elementary step *SiBr3 → *SiBr2 + *Br over Sc/Si-terminated ScSi(010) (lattice parameters ordered c < a < b) / rev-vdW-DF2 (remark: further bonds break past the saddle) / TS Si···Br distance (bond cleavage) 2.82 Å / absolute value of the transition-state imaginary frequency, frozen slab 53 cm-1 / q_ads(TS), net Bader charge -1.27 e / ΔZPE‡ (forward) -0.01 eV